At the HSE06+D3 level, TiSHCl (space group R3m) (+1.6% biaxial strain in the (0001) plane, other dimensions held) shows an average nearest-neighbor distance ⟨dNN⟩ of 2.191 Å, a min. Ti–1NN distance of 1.901 Å and a longest Ti bond length in the first coordination shell of 1.901 Å.
According to HSE06, AsAu3Ba6Sb2 (space group C2/m) (ordered C2/m structure) has a total-energy difference E − E(ordered Immm) of 0.132 meV/atom.
According to HSEsol, Co2Cu3 (space group R-3m) has a mean density of states in a window of roughly ±0.2 eV centred on EF of 0.307 states/eV per atom, a spin polarisation near the Fermi level of -31.35 % and a max. atomic spin moment ms of 2.157 μ_B.
At the PBEsol level, O6Pb2PtZn (space group R3) (R3-type order, 40% pairs of dissimilar atoms) shows a formation energy per atom of -0.99 eV per atom.
According to r2SCAN, CCoMnSi2Y2 (space group Cm) (-2% [001] uniaxial strain) has a mean density of states in a window of roughly ±0.2 eV centred on EF of 0.395 states/eV per atom, an energy relative to the unstrained structure of 3.710 meV/atom and a uniaxial tensile stress (negative in compression) of -4.022 GPa.
At the PET-OMat-S (machine-learned potential) level, Mg2ScZn (space group I4/mmm) shows a frequency of the lowest Γ-point optical mode (negative values denote imaginary frequencies) of 85.79 1/cm.
At the r²SCAN+D3(BJ) level, C6H5BrN2 (space group P-1) shows a mass density of 1.808 g cm⁻³, an average nearest-neighbor distance ⟨dNN⟩ of 1.183 Å, a lattice parameter a of 6.463 Å, a unit-cell parameter b of 7.564 Å, a lattice parameter c of 8.211 Å and a mean distance between the Br site and its first-shell neighbors of 2.081 Å.
At the LDA level, antiperovskite Co3FeN (+2.4% [110] uniaxial strain) shows a mean density of states in a window of roughly ±0.2 eV centred on EF of 0.878 states/eV per atom, a spin polarisation near the Fermi level of -63.23 %, a max. atomic spin moment ms of 2.928 μ_B, a magneto-crystalline anisotropy energy per atom (positive values indicate an easy axis) of 0.010 meV/atom, a magnetocrystalline anisotropy constant K (K > 0 for an easy axis) of 0.161 MJ/m³ and a mL (most magnetic element) of 0.108 μ_B.
At the TM level, Mg2N4SiTi (space group Pmc21) (remark: doubtful) shows a hole effective mass mh* harmonically averaged over directions of 1.842 m₀.
At the PBEsol+DMFT level, AgCo (space group R-3m) shows a highest long-lived on-site d-electron moment in the paramagnetic (PM) phase of 1.473 μ_B, a largest unscreened (instantaneous) d-shell local moment of 1.813 μ_B and a quasi-particle mass in units of the bare band mass of 5.691.
According to optPBE-vdW, C6H6Se6 (space group P21/c) has a hole effective mass mh* harmonically averaged over directions of 1.552 m₀.
According to PET-OMat-S (machine-learned potential), CdCoFe14 (space group Cmmm) (remark: without LO-TO splitting) has a highest phonon wavenumber at q = 0 (without LO–TO splitting) of 347 1/cm.
At the GFN1-xTB (tight binding) level, Al4GaNP4 (space group Imm2) (+1% [001] uniaxial strain) shows a cell volume per atom of 19.8 Å³ per atom.
According to DD-RSH-CAM, Mg5PbSe4Te2 (space group P3m1) has a calculated VBM–CBM gap of 2.38 eV.
According to PET-MAD-S 1.6 (machine-learned potential), ScSeF (space group P63mc) (remark: without LO-TO splitting) has a highest phonon wavenumber at q = 0 (without LO–TO splitting) of 372 1/cm.
At the PBEsol level, BeMg3S4 (space group P-43m) shows a νH of 0.336, an aggregate compressional wave velocity VP of 6.760 km s⁻¹, a polycrystalline transverse sound velocity of 3.358 km s⁻¹ and a Debye characteristic temperature from elastic data of 412.0 K.